First-principles data

1. wurtzite AlN, H–vacancy defect pair (Hᵢ–V_Al), charge +1, spin 3/2, about Cs symmetry, nucleus: Al with 4 N at 1.87 to 1.88 Å, 1.88 Å from the atom with the most spin, mean of 2 alike, the lower in isotropic coupling's size of 2 such: HSE (remark: a state with opposed spins is lower; the ground state is unsure) Voronoi spin population of the atom 0.001 electrons, atomic s spin population ρs (PAW sphere) -0.003 electrons, PAW-sphere p spin population of the atom -0.005 electrons, d-projected spin magnetization within the atom's PAW sphere 0.005 electrons
2. IF₅ on an otherwise clean Cu(111) surface, molecular adsorption, coverage 1.14 nm⁻²: r2SCAN+rVV10 (remark: partly dissociated, with a bond stretched by over 18%) shortest I_ads–Cu_surf bond distance 2.46 Å, shortest F_ads–Cu_surf bond distance 2.10 Å, largest change in iodine-fluorine bond length on adsorption 0.509 Å
3. In-doped polar orthorhombic HfO₂ (Pca2₁) with In on 6.25% of cation sites and charge-compensating vacancies on 1.56% of O sites, ε_biax = 0%, (001) film, one Hf₃₀In₂O₆₃ SQS, monodomain, axes: 1 long, 3 along P (P = 0 in fluorite): DFT-LDA (remark: not checked against measurements) d33,eff of a clamped film along the film normal -3.13 pm/V
4. reaction Ru(CO)₃(OH₂)(g) → Ru(CO)₂(OH₂)(g) + CO(g): B2GP-PLYP-D3(BJ)//ωB97X-D3(BJ) (remark: not checked against measurements) bond strength (BDE, 0 K) 1.63 eV
5. Ir₃La [R3̄m, No. 166], relaxed using the r2SCAN functional: HSE06 + Boltzmann transport with a constant mean free path (remark: the same calculation in r2SCAN missed its lab check) ordinary low-field Hall coefficient RH for B ∥ a at 295 K (negative for electrons) 1.81 ×10⁻¹⁰ m³/C, RH (ordinary, B → 0, B ∥ c, T = 295 K, negative if electron-like) 3.00 ×10⁻¹⁰ m³/C, ordinary ⟨RH⟩ (295 K, B → 0, orientation average) 2.21 ×10⁻¹⁰ m³/C
6. substrate-free HfO₂ film with a thickness of 8 cation layers, cut parallel to the (110) plane of the polar Pca21 crystal, c-axis polarization, 1 H₂O added to each side of the slab, in-plane cell area 36 Å²: LDA on r2SCAN+rVV10 geometries (remark: not checked against measurements) ΔE vs. bulk m-phase (P21/c) and free H₂O at 0 K 281.7 meV per cation, total energy of the corresponding bulk phase relative to the bulk m-phase (P21/c) 48.6 meV per cation
7. a-In–Ga–Zn–O with cation ratio In:Ga:Zn = 4:2:3, Ga atom (bonded to 4 O; 3.47 Å from the defect) at interstitial H (charge -1; as H on metal; nearest metals Zn at 1.7 Å, In at 2.0 Å, Ga at 2.5 Å, Zn at 3.0 Å and In at 3.1 Å): LAK on r2SCAN geometries (remark: such values missed their lab check; a learned potential made the glass; usually not the lowest form at this charge; includes a lasting rearrangement of the glass) nuclear quadrupole coupling constant C_Q of ⁷¹Ga 16.0 MHz
8. Al3Zr [I4/mmm], interstitial Al, Al-Al dumbbell on Al's site, oriented about ⟨001⟩, D023 structure: RPBE + dilute-defect thermodynamics with r2SCAN vibrations (remark: not checked against measurements) log10 ceq (per lattice site) at 400 °C, stoichiometric composition -15.4, lg cd at thermal equilibrium, 400 °C, +0.2 at.% Al off stoichiometry, cd per lattice site -13.0, lg cd at thermal equilibrium, 400 °C, +0.2 at.% Zr off stoichiometry, cd per lattice site -17.3
9. the aqueous cleavage of the In-N bond of InCl2(H2O)-NH2 (a cluster model of InN) by HF, 3 further explicit waters, etchant at 1 mol/L, a path on which the metal first binds the new group: ωB97M-V/SMD//B3LYP-D4 (remark: this method missed its lab check; the metal has fewer neighbors than in many solids, so may react far more easily than its film; the metal may hold too few waters; ωB97M-V's barriers on metals are below measured ones) Gibbs free energy of activation ΔG‡ at 25 °C for the greatest climb from the reactants or any previously reached minimum 60.7 kJ mol⁻¹, log10 of the pseudo-first-order Eyring rate constant per bond in s⁻¹ at 25 °C and 1 mol/L etchant 2.2
10. Ni₂MgLa₂ [P4/mbm, No. 127], relaxed using the r2SCAN functional: r2SCAN + Boltzmann transport with a constant mean free path (remark: this method missed its lab check) apparent Hall density at T = 295 K based on the magnitude of the average RH 4.78 ×10²² cm⁻³, Hall mobility per nanometre of carrier mean free path (T = 295 K) 0.753 cm²/Vs
11. the gas-phase reaction Zn(OtBu)2 + H2O → Zn(OH)(OtBu) + tBuOH: CCSD(T)//PBE0-D3(BJ) (remark: not checked against measurements) enthalpy change of the reaction at 298 K 9.1 kJ mol⁻¹
12. pristine NiSi(010) in the Pnma setting with b as the smallest lattice parameter, Ti atom (in Cl3Ti; bonded to 3 Cl, and to 3 Si and 4 Ni of the surface) of reacted TiCl4 (split into Cl3Ti (on Ni and Si) and Cl (on Si)), adsorbed at a surface density of 0.89 × 10¹⁴ per cm²: r2SCAN ΔSCF on r2SCAN+rVV10 geometries (remark: not checked against measurements; the thin slab distorts; the surface is metastable, as it has a lower form; other products may be lower; less sure for a transition metal in a compound) Ti 2p3/2 chemical shift from titanium bonded to 4 Cl in the free TiCl₄ molecule, vacuum-referenced by adding the adsorbate-free surface's work function -5.70 eV, initial-state contribution to ΔCEBE(Ti 2p3/2) w.r.t. Ti bonded to 4 Cl in an isolated TiCl₄ molecule, with the work function φ of the adsorbate-free slab added -1.82 eV, Ti 2p3/2 binding-energy shift due to final-state effects, relative to titanium bonded to 4 chlorine atoms in gaseous TiCl₄, after adding the work function of the surface without adsorbates -3.88 eV
13. Pca2₁ Hf₀.₅Zr₀.₅O₂ with Y on 3.12% and Ta on 3.12% of the cation sites, no applied stress, one quasirandom Hf₁₅Zr₁₅YTaO₆₄ supercell, single-domain homogeneous reversal by way of the T phase (P4_2/nmc): r²SCAN (remark: not checked against measurements) ferroelectric switching barrier 56.7 meV per formula unit, energy of the switched state referenced to the as-built state, dopants staying on the same sites -1.1 meV per formula unit, Ps along c (ΔP/2) 51.4 μC/cm²
14. heavily doped GaAs (F-43m) with 1.56% substitution of Ga by Ge ([Ge] = 3.4×10²⁰ cm⁻³), neutral dopants in a periodic supercell, lattice constants fixed at the undoped r2SCAN values, -43m site symmetry: r²SCAN (remark: not checked against measurements) mean nearest-neighbour distance of germanium 2.485 Å, off-site displacement of the germanium atom 0.00 Å, average first-shell distance around the replaced atom in the undoped lattice 2.454 Å
15. dissociation of adsorbed CHOH into adsorbed HCO and adsorbed H on the Ru/Si-terminated (110) surface of CsCl-type RuSi: RPBE//rev-vdW-DF2 (remark: not checked against measurements) ΔE_rxn (species adsorbed separately) -0.03 eV
16. the gas-phase reaction H2O + Si(OCH3)(OSiH3)3 → CH3OH + Si(OH)(OSiH3)3, second reactant: a molecular model of a methoxy group; surface modeled: silica: transition-state theory with Eckart tunneling on PBE0-D3(BJ)//ωB97X-D3(BJ) (remark: not checked against measurements) log10 of the high-pressure-limit rate constant (cm³ molecule⁻¹ s⁻¹) at 100 °C -27.0, log10 of the high-pressure-limit rate constant (cm³ molecule⁻¹ s⁻¹) at 200 °C -24.5, log10 of the high-pressure-limit rate constant (cm³ molecule⁻¹ s⁻¹) at 300 °C -22.8, log10 of the high-pressure-limit rate constant (cm³ molecule⁻¹ s⁻¹) at 400 °C -21.5